Calculated properties

formula & space group & theory & bulk modulus B_0 [GPa] \\
\hline
hexagonal MoCoP2 (molybdenum cobalt phosphide) & P63/mmc, no. 194 & r²SCAN & 220 \\
tetragonal LaMgNiGe2 (lanthanum magnesium nickel germanide) & P4/nmm, no. 129 & r²SCAN & 86 \\
orthorhombic YAu3Al2 intermetallic & Cmmm, no. 65 & r²SCAN & 124 \\
tetragonal CaMnCuC (calcium manganese copper carbide) & P4/nmm, no. 129 & r²SCAN & 89 \\
monoclinic LaAg5S4 (lanthanum silver sulfide) & C2/m, no. 12 & r²SCAN & 58 \\
HfFeGa & Amm2 & r²SCAN & 139 \\
inverse perovskite InNTb3 & - & r²SCAN & 93 \\
orthorhombic YCoAl2 intermetallic & Cmcm, no. 63 & r²SCAN & 95 \\